Simulation summary

OH-terminated α-Al2O3(1-102) with terminal and bridging OH densities of 4.1 and 4.1 nm⁻², respectively by r²SCAN ΔSCF on r²SCAN+rVV10 geometries (remark: its calibration, in a metal, may not carry over) → interior Al 2p3/2 BE (depth ≈ 6 Å, vs. E_vac, one-point calibration to experiment) 78.97 eV